Computed values

A 2D form of PtSnV₂Se₈ (C2/m, no. 12) (1 layer) was studied in r²SCAN+D3(BJ) (remark: doubtful: it includes the strain energy of another functional's geometry), where its formation energy equals -0.46 eV/atom.
Within DFT (PBEsol), Au replacing Pt in K₃PtH₅ (P4/mbm, no. 127) (1 in 4) is found to have a substitution energy of 2.20 eV.
A neutral vacancy on the Ag sublattice (next to 3 Ag, 1 S and 2 Te) in Ag₂TeS (Pc, no. 7) (32-atom cell, from the pure elements) was studied in HSE06 hybrid DFT (remark: doubtful: it includes the strain energy of another functional's geometry), where its formation energy equals 0.74 eV.
Within DFT-LDA, YNi₄As₂ (P4₂/mnm, no. 136) (remark: doubtful: it includes the strain energy of another functional's geometry) is found to have a formation energy of -0.69 eV/atom.
a (112̄0)-oriented AuSb surface (R3̄m, no. 166) (4.1 Å film) was studied in rev-vdW-DF2 (remark: doubtful), where its work function equals 4.72 eV.
Te substituting for Ge in stannite Cu2HgGeS4 (I-42m) (1 in 4) was studied in PBE0+SOC, where its theoretical widest gap near the Fermi level equals 1.676 eV and its theoretical gap between filled and empty levels equals 1.676 eV. Measurements on undoped Cu2HgGeS4 (high-temperature orthorhombic, Pmn21) find a band gap of 1.6 eV.
Within MS0, a (100)-oriented TaMo surface (C2/m, no. 12) (11.9 Å film) is found to have a work function of 3.90 eV.
Within DFT-LDA, a neutral vacancy on the Cs sublattice in elpasolite Cs₂NaBiF₆ (Fm3̄m, no. 225) (30-atom cell, from the pure elements) (remark: doubtful: it includes the strain energy of another functional's geometry) is found to have a formation energy of 6.13 eV.
Within r2SCAN meta-GGA, a (100)-oriented SrAu₅Ga surface (I4̄m2, no. 119) (3.6 Å film) is found to have a mean distance to the nearest neighbour of 2.792 Å, a distance between the film's outermost nuclei of 2.774 Å and a shortest distance between two atoms of 2.625 Å.
AuCu₃Al₂ (C2/c, no. 15) was studied in HSE12, where its density of states within about 0.4 eV of the Fermi level equals 0.167 states/eV per atom.
Ta₃ZnC₂ (P6₃/mmc, no. 194) was studied in TM, where its density of states within about 0.4 eV of the Fermi level equals 0.388 states/eV per atom.
Within DFT (PBEsol), AuGeP₂ (I4̄2d, no. 122) is found to have a volume of 20.5 Å³/atom.
A neutral vacancy on the S sublattice (site 7 of 8) in Nb₃WS₈ (Cm, no. 8) (36-atom cell, from the pure elements) was studied in PET-OMAD-S (machine-learned potential) (remark: doubtful: it includes the strain energy of another functional's geometry), where its formation energy equals 2.77 eV.
Within r2SCAN meta-GGA, the (001) surface of YPdGe2 (Cmcm) (4.3 Å film) is found to have a mean distance to the nearest neighbour of 2.637 Å, a distance between the film's outermost nuclei of 2.310 Å and a shortest distance between two atoms of 2.506 Å.
Within PET-MAD-S 1.6+D3(BJ) (machine-learned potential), Cl replacing Se (3-fold site) in orthorhombic antimony triselenide (1 in 24) is found to have a substitution energy of -0.68 eV.
Se substituting for As (next to 3 Al and 1 Ga) in GaAl4PAs4 (Cm) (1 in 20) was studied in TASK, where its theoretical widest gap near the Fermi level equals 2.386 eV and its theoretical gap between filled and empty levels equals 0.000 eV.